tetragonal CuNaCl2 (P4/mmm, tetragonal) by PET-OMat-S (machine-learned potential) -> ΔHf -1.11 eV per atom
AlGaAs2 (Cm), Cm order with 50% unlike pairs by PET-OMat-S (machine-learned potential) -> ΔHf -0.40 eV per atom
GaIn2AlO6 (R3) by GGA-PBEsol -> ΔHf -2.04 eV per atom
OsRu3Sb8 (C2/m) by PET-OMat-S (machine-learned potential) -> ΔHf -0.17 eV per atom
cubic Ga3O4 (Fd-3m, cubic) by r2SCAN meta-GGA -> ΔHf -1.77 eV per atom
Bi2FeAlO6 (R3) by GGA-PBEsol (remark: not the ground state) -> ΔHf -1.72 eV per atom
AuPd3Sn4 (C2/m) by GGA-PBE -> ΔHf -0.36 eV per atom
LiPbTiH6 (P4/nmm) by GGA-PBE -> ΔHf 0.15 eV per atom
HfSiO4 (Cmmm) by GGA-PBE -> ΔHf -2.97 eV per atom; vs experimental value: HfSiO4 (hafnon (zircon structure), I41/amd): formation enthalpy = -2050.6 kJ/mol, or -3.5422 eV/atom (298 K, drop solution calorimetry)
cubic lead titanate (Pm-3m, cubic), starting symmetry: Pmmm by r2SCAN meta-GGA (remark: doubtful: it includes the strain energy of another functional's geometry) -> ΔHf -2.56 eV per atom; vs experimental value: PbTiO3 (macedonite, P4mm): formation enthalpy = -1198.7 kJ/mol (298.15 K)
beta-NaFeO2-type zinc germanium nitride by PBE+D3 (remark: doubtful: it includes the strain energy of another functional's geometry) -> ΔHf -0.42 eV per atom
tetragonal Pt2PdFe (P4/mmm, tetragonal) by PET-OMat-S (machine-learned potential) (remark: not the ground state) -> ΔHf -0.19 eV per atom